formula	symmetry	case	theory	result
KLiS	P4/nmm	-	r²SCAN+rVV10	density 2.04 g/cm³; energy above competing phases -51 meV/atom; cohesive energy 3.32 eV/atom
Pr4UN5	I4/m	neutral vacancy on the N sublattice (V_N), N-rich	r²SCAN+rVV10	defect formation energy 4.1 eV